{"compound": "YMo2Si2C", "space_group": "P4/mmm", "system": "Ge replacing Si, on 1 of 16 sublattice sites", "method": "HSE06", "ΔE_sub [eV]": 0.28}
{"compound": "YSc5S6", "space_group": "C2/m", "system": "(010) surface, 16.5 Å film", "method": "r2SCAN", "work function [eV]": 2.95}